am-InGaZnO4, Ga atom (bonded to 4 O; 3.80 Å from the defect) at an O vacancy (charge +2; the missing O was bonded to 2 Ga and 1 Zn; nearest metals Ga at 1.6 Å, Zn at 1.9 Å, Zn at 2.5 Å, Ga at 2.8 Å and Zn at 3.1 Å) | DFT-r2SCAN (remark: not checked against measurements; a learned potential made the glass; includes a lasting rearrangement of the glass; without the cell's charged background, about 0.2 eV higher per unit of positive charge; with the core hole its sign may differ) | initial-state ΔBE(Ga 1s) vs. the Ga mean in the defect-free film 0.21 eV | Ga 1s binding energy shift without final-state effects, relative to the same atom in the absence of the defect 0.23 eV
a-InGaO (In:Ga = 1:5), Ga atom (bonded to 4 O; 3.60 Å from the defect) at an O vacancy (charge 0; the missing O was bonded to 3 Ga; nearest metals Ga at 1.4 Å, Ga at 1.5 Å, Ga at 2.3 Å, Ga at 2.7 Å and Ga at 3.4 Å) | DFT-r2SCAN (remark: not checked against measurements; a learned potential made the glass; includes a lasting rearrangement of the glass; with the core hole its sign may differ) | initial-state ΔBE(Ga 1s) vs. the Ga mean in the defect-free film 0.10 eV | Ga 1s binding energy shift without final-state effects, relative to the same atom in the absence of the defect 0.31 eV
am-Ga2O3, Ga atom (bonded to 6 O; 3.94 Å from the defect) at interstitial H (charge -1; as H on metal; nearest metals Ga at 1.7 Å, Ga at 1.8 Å, Ga at 2.6 Å, Ga at 3.2 Å and Ga at 3.4 Å) | DFT-r2SCAN (remark: not checked against measurements; a learned potential made the glass; usually not the lowest form at this charge; without the cell's charged background, about 0.2 eV higher per unit of positive charge; with the core hole its sign may differ) | initial-state ΔBE(Ga 1s) vs. the Ga mean in the defect-free film -0.52 eV | Ga 1s binding energy shift without final-state effects, relative to the same atom in the absence of the defect -0.17 eV
a-In–Ga–Zn–O with cation ratio In:Ga:Zn = 1:3:2, Ga atom (bonded to 4 O; 3.75 Å from the defect) at an O vacancy holding one H (charge +1; as H on metal; the missing O was bonded to 2 In, 1 Ga and 1 Zn; nearest metals Ga at 1.7 Å, In at 2.1 Å, In at 2.6 Å, Zn at 2.6 Å and Ga at 3.7 Å) | DFT-r2SCAN (remark: not checked against measurements; a learned potential made the glass; without the cell's charged background, about 0.2 eV higher per unit of positive charge; with the core hole its sign may differ) | initial-state ΔBE(Ga 1s) vs. the Ga mean in the defect-free film 0.26 eV | Ga 1s binding energy shift without final-state effects, relative to the same atom in the absence of the defect 0.09 eV